Computed values

compound; space group; system; method; remark; result
otherwise H-covered Si(001)-2×1; -; "band of the Ge-H stretch of GeH2 bonded to two Si (the higher in wavenumber of 2 such; one mode per cell) at the reacting site before the step Cl* + H* → HCl(g) (with one atom from each of two neighbouring top atoms that aren't dimerised (GeH-Cl and GeH-H); each site atom also has an outer H), 2.4 nm² cell"; rev-vdW-DF2; not checked against measurements; IIR per cell (E ⊥ surface) 1.5 km/mol
CoSi2; Fm-3m; neutral Si vacancy; RPBE on r2SCAN geometries; not checked against measurements; defect formation energy with the Si chemical potential set to bulk Si 2.00 eV
trimethyl(pyrrolidino)silane adsorbed on Co(0001), with a full layer of H in fcc hollows; -; coverage 1.19 per nm², intact; r2SCAN+rVV10; not checked against measurements; ΔE_ads (negative means binding) -0.73 eV
F_O defect in a-In-Ga-Zn-O with a cation ratio of In:Ga:Zn = 3:1:1; -; at an O site originally bonded to Ga at 1.85 Å, Ga at 1.95 Å, In at 2.16 Å; r²SCAN; "a learned potential made the glass; not checked against measurements; one site in one model; in a larger cell the conduction band may take its electrons"; Ec − ε(−1/+1) -1.64 eV
Mg on Mo's site in free-standing monolayer 2H-MoTe2; -; -; r2SCAN+rVV10; such values missed their lab check; "ε(0/+1) − Ev -0.15 eV; Ec − ε(0/+1) 1.32 eV; ε(+1/0) − E_vac -5.22 eV; ε(−1/0) − Ev 0.48 eV; Ec − ε(−1/0) 0.69 eV; ε(0/-1) − E_vac -4.59 eV"
amorphous In-Ga-Zn-O (In:Ga:Zn = 2:1:1); -; "O atom (bonded to 3 In and 1 Zn; 3.94 Å from the defect) at interstitial H (charge -1; as H on metal; nearest metals In at 1.8 Å, Zn at 1.9 Å, Zn at 1.9 Å, Zn at 2.3 Å and Ga at 3.2 Å)"; r²SCAN; "such values missed their lab check; a learned potential made the glass; usually not the lowest form at this charge"; "electric quadrupole coupling constant C_Q of the O-17 nucleus -1.24 MHz; EFG asymmetry parameter η 0.47"
HI adsorbed on Sc/Si-terminated ScSi(010) (axes c < a < b); -; -; detailed balance with unit sticking on rev-vdW-DF2; this method missed its lab check on binding energies; "log10 k_des(200 °C) in s⁻¹ 7.7; log10 k_des(300 °C) in s⁻¹ 8.9; log10 k_des(400 °C) in s⁻¹ 9.8"
an isolated pair of neutral B and F atoms; -; lowest electronic state found; scalar-relativistic r2SCAN; -; "E_HOMO at R = 0.05 Å -5.02 eV; E_HOMO at R = 0.07 Å -5.39 eV; E_HOMO at R = 0.1 Å -5.66 eV; E_HOMO at R = 0.125 Å -5.20 eV; E_HOMO at R = 0.15 Å -4.79 eV; E_HOMO at R = 0.2 Å -4.27 eV"
α-Al₂O₃; #167; complex formed by interstitial H and substitutional Hf on the Al site, charge 0; r²SCAN; -; "q_Bader(O) averaged over 3 atoms 3.1 Å from the defect center -1.68 e; QTAIM charge of a single Al atom 3.7 Å away from the defect centre 2.51 e"
CH3CHCH2 adsorbed on N/Ti-terminated TiN(100); -; -; r2SCAN+rVV10//rev-vdW-DF2; the same calculation in rev-vdW-DF2 missed its lab check; "binding energy to the surface (negative if bound) -0.65 eV; formation energy relative to CH₄(g) and H₂(g) 2.52 eV"
gaseous Al(iBu)3⁻; -; doublet, anion of: triisobutylaluminium (TIBA); ωB97X-D3(BJ); the ion is at best metastable; "Al partial atomic charge (Hirshfeld) 0.13 e; least positive Hirshfeld charge on one isobutyl ligand -0.39 e; most positive Hirshfeld charge on one isobutyl ligand -0.35 e; Hirshfeld spin population on the Al atom 0.69; lowest Hirshfeld spin population on one isobutyl ligand 0.08; highest Hirshfeld spin population on one isobutyl ligand 0.11"
substitutional F on the O site in amorphous Ga-Zn-O (Ga:Zn = 5:1); -; at an O site originally bonded to Ga at 1.83 Å, Ga at 1.86 Å, Ga at 1.93 Å; DD-PBE0; "a learned potential made the glass; not checked against measurements; one site in one model"; "reaction energy for filling the oxygen vacancy with ½F₂ (charge state 0 → +1, Fermi level at the CBM, negative if favorable) -3.03 eV; reaction energy for filling the oxygen vacancy with ½F₂ (charge state +2 → +1, Fermi level at the CBM, negative if favorable) -6.26 eV"
a free-standing (101) film of 6 cation layers cut from polar orthorhombic (Pca21) ZrO2; -; polar axis c, bare; one-shot HSE06 on r2SCAN+rVV10 orbitals and geometries; "this method missed its lab check; it may have no barrier to the lower form; only metastable; the k-mesh can miss a band edge"; "bulk-based ionization potential (IP) of the positive polar face 6.57 eV; bulk-based ionization potential (IP) of the negative polar face 8.05 eV"
the aqueous half-reaction [MoF2(OH)2(H2O)2] + e⁻ ⇌ [MoF2(OH)2(H2O)2]⁻; -; -; r2SCAN-D4/SMD//B3LYP-D4 with no outer waters and a literature proton hydration energy; "the same calculation in ωB97M-V/SMD missed its lab check; the method's mean absolute error on like measurements is 0.26 V"; E⁰ vs. standard hydrogen electrode -1.16 V
pristine molybdenum (110) substrate; -; "surface Mo atom (bonded to 10 Mo, and to Si of the adsorbate; 0.1 Å above the adsorbate-free surface's top heavy atom; one of 2 alike) beside reacted SiH2I2 (split into Si (on Mo), 2 × H (on Mo) and 2 × I (on Mo)), coverage 0.89 per nm²"; r2SCAN on r2SCAN+rVV10 geometries; other products may be lower; "ground-state Bader charge of Mo 0.14 e; Q_Bader of Mo (final state, incl. core-hole charge) -0.30 e"
YAG (Y₃Al₅O₁₂); #230; substitutional As on the O site; HSE06; "a further charge may be stable; not checked against measurements"; "highest stable charge state 5 e; q_min (lowest stable charge state) -1 e"